Simulation summary

1. Ni2Cu7 (Immm): optPBE-vdW (remark: doubtful: it includes the strain energy of another functional's geometry) E_form 0.03 eV/atom
2. Yb3Ag2HgGe3 (Imm2): MS-PBEl (remark: doubtful: it includes the strain energy of another functional's geometry) E_form -0.59 eV/atom